## wurtzite GaN in P63mc, Cd on Ga's site next to Ge on Ga's site, charge 0
r2SCAN results
N Bader charge (one atom, 1.2 Å from the defect center): -1.59 e
N Bader charge (mean of 2 atoms, 2.5 Å from defect centre): -1.61 e
N Bader charge (mean of 2 atoms, 2.7 Å from defect centre): -1.59 e
Ga Bader charge (one atom, 2.8 Å from the defect center): 1.62 e
N Bader charge (one atom, 3.4 Å from the defect center): -1.61 e
N Bader charge (one atom, 3.6 Å from the defect center): -1.58 e